First-principles data

[rigid-ion Morse (force field)] monoclinic SrAl6ZrO12 in C2, monoclinic, -3% (100) biaxial strain, out-of-plane dimension fixed: E_strain = 14.41 meV atom⁻¹, half-trace of the in-plane stress tensor (compression negative) = -7.255 GPa
[PBEsol] trigonal Zn6S2Se3Te in P3m1, trigonal, under +1.5% shear between [0001] and [1-100]: E_strain = 0.372 meV atom⁻¹, tangential stress = 0.347 GPa
[EAM (force field)] orthorhombic FePtPdNi in Pmmm, orthorhombic, under biaxial strain of -2.4% in the (010) plane: E_strain = 9.130 meV atom⁻¹, half-trace of the in-plane stress tensor (compression negative) = -4.950 GPa
[rigid-ion Morse (force field)] ZrO2 in P42/nmc, -1.5% biaxial strain in the (110) plane (remark: doubtful): E_strain = 11.98 meV atom⁻¹, half-trace of the in-plane stress tensor (compression negative) = -11.93 GPa
[MACE-MPA-0 (machine-learned potential)] tetragonal MoFe2Al in I4/mmm, tetragonal, under biaxial strain of +2.25% in the (001) plane (remark: doubtful): E_strain = 9.766 meV atom⁻¹, half-trace of the in-plane stress tensor (compression negative) = 5.516 GPa
[r²SCAN] trigonal magnesium germanium nitride in P3m1, trigonal, +3% (0001) biaxial strain, out-of-plane dimension fixed: E_strain = 22.89 meV atom⁻¹, half-trace of the in-plane stress tensor (compression negative) = 9.565 GPa
[PBE] triclinic CuIn2Se3Br in P1, triclinic, ε_[100] = +1%, uniaxial: E_strain = 0.084 meV atom⁻¹, σ (uniaxial, tension positive) = 0.159 GPa
[PBEsol] roquesite (copper indium sulfide), ε_[110] = -0.75%, uniaxial: E_strain = 0.301 meV atom⁻¹, σ (uniaxial, tension positive) = -0.538 GPa
[PBE] trigonal tellurium in P3_121, trigonal, -2.25% strain along [11-20], no Poisson relaxation: E_strain = 2.092 meV atom⁻¹, σ (uniaxial, tension positive) = -0.884 GPa
[PET-OMat-S (machine-learned potential)] NbSn2SSe5, two-dimensional crystal, in-plane ε_xx = ε_yy = -2%: E_strain = 6.774 meV atom⁻¹, mean in-plane stress (σ_xx + σ_yy)/2 (negative in compression) = -1.334 N/m
[PBE] Li16Nb2N8O in R-3, +1.5% biaxial strain in the (11-20) plane, other dimensions held: E_strain = 2.485 meV atom⁻¹, half-trace of the in-plane stress tensor (compression negative) = 2.739 GPa
[PET-OMat-S (machine-learned potential)] tetragonal YSc2AlN4 in I4/mmm, tetragonal, ε_[100] = +3%, uniaxial: E_strain = 8.080 meV atom⁻¹, σ (uniaxial, tension positive) = 6.972 GPa
[PBE+D3(BJ)] zinc-blende cadmium selenide, under biaxial strain of +0.75% in the (111) plane: E_strain = 0.779 meV atom⁻¹, half-trace of the in-plane stress tensor (compression negative) = 0.597 GPa
[PBEsol] tetragonal Pb2HfSnO6 in P4/m, tetragonal, under biaxial strain of -2.25% in the (001) plane: E_strain = 13.23 meV atom⁻¹, half-trace of the in-plane stress tensor (compression negative) = -6.931 GPa
[PBE+D3(BJ)] In3GaSe3S in P3m1, +1.5% biaxial strain in the (0001) plane: E_strain = 3.148 meV atom⁻¹, half-trace of the in-plane stress tensor (compression negative) = 1.216 GPa
[revPBE] tetragonal chromium nitride in I4/mmm, tetragonal, ε_[110] = -0.8%, uniaxial (remark: doubtful: it includes the strain energy of another functional's geometry): E_strain = 2.744 meV atom⁻¹
[PBE] Ni4Si3Ge in Pm, -1.2% biaxial strain in the (010) plane (remark: doubtful): E_strain = 1.750 meV atom⁻¹
[GFN1-xTB (tight binding)] Ti2VC3 in Immm, +1% biaxial strain in the (100) plane: E_strain = 2.530 meV atom⁻¹, half-trace of the in-plane stress tensor (compression negative) = 4.458 GPa
[PBE] cubic Laves phase NbCo2, under biaxial strain of -3% in the (001) plane (remark: doubtful): E_strain = 28.96 meV atom⁻¹
[PET-OMat-S (machine-learned potential)] rhombohedral ScZnAlO4 in R3m, rhombohedral, under biaxial strain of -1.5% in the (0001) plane: E_strain = 4.716 meV atom⁻¹, half-trace of the in-plane stress tensor (compression negative) = -4.636 GPa
[PBE] YSc2InN4 in I4/mmm, -4.5% uniaxial strain along [110], other dimensions held: E_strain = 30.03 meV atom⁻¹, σ (uniaxial, tension positive) = -17.27 GPa
[PBEsol] rock-salt scandium nitride in Fm-3m, cubic, under biaxial strain of -1.5% in the (001) plane: E_strain = 8.238 meV atom⁻¹, half-trace of the in-plane stress tensor (compression negative) = -7.921 GPa
[MACE-MPA-0 (machine-learned potential)] orthorhombic ScZrGa2 in Pmmm, orthorhombic, under biaxial strain of +1% in the (001) plane: E_strain = 2.000 meV atom⁻¹, half-trace of the in-plane stress tensor (compression negative) = 1.708 GPa
[MACE-MPA-0 (machine-learned potential)] orthorhombic TiGeSi in Fdd2, orthorhombic, +1.5% strain along [010], no Poisson relaxation: E_strain = 3.413 meV atom⁻¹, σ (uniaxial, tension positive) = 4.759 GPa
[SevenNet-0 (machine-learned potential)] orthorhombic InGa2AlSb4 in Pmm2, orthorhombic, under biaxial strain of -0.75% in the (100) plane: E_strain = 0.680 meV atom⁻¹, half-trace of the in-plane stress tensor (compression negative) = -0.457 GPa
[r²SCAN] trigonal silicon dicarbide in P-3m1, trigonal, under biaxial strain of -1% in the (0001) plane: E_strain = 3.754 meV atom⁻¹, half-trace of the in-plane stress tensor (compression negative) = -6.258 GPa
[LDA] Pb2SSe in P4/nmm, +1.5% shear strain between [100] and [001]: E_strain = 0.248 meV atom⁻¹, tangential stress = 0.212 GPa
[MACE-MPA-0 (machine-learned potential)] TaWMoRu in F-43m, +3% biaxial strain in the (001) plane: E_strain = 34.49 meV atom⁻¹, half-trace of the in-plane stress tensor (compression negative) = 11.44 GPa
[PBEsol] trigonal zinc sulfide in P3m1, trigonal, +2.4% strain along [1-100], no Poisson relaxation: E_strain = 3.964 meV atom⁻¹, σ (uniaxial, tension positive) = 2.975 GPa
[PBE] CuAu-ordered Ga2AsP, under biaxial strain of +2% in the (001) plane: E_strain = 6.002 meV atom⁻¹, half-trace of the in-plane stress tensor (compression negative) = 2.230 GPa
[LDA] cubic NaAg3Li4S4 in P-43m, cubic, under biaxial strain of +1% in the (001) plane: E_strain = 0.939 meV atom⁻¹, half-trace of the in-plane stress tensor (compression negative) = 0.897 GPa
[PBEsol] wurtzite magnesium telluride, under biaxial strain of -2.4% in the (0001) plane: E_strain = 7.329 meV atom⁻¹, half-trace of the in-plane stress tensor (compression negative) = -1.481 GPa